Within r2SCAN, Al₂Pt (space group Fm-3m) (fluorite-type structure, under a constant hydrostatic tension of 2 GPa, in tension along [100], other stresses relaxed, stress and strain counted from the hydrostatic state) (remark: not checked against measurements; approximate; only a few wavevectors were tested) is found to have a critical true stress σ_c (elastic instability occurs first) of 7.66 GPa and a tensile engineering strain at first instability of 9.4 %.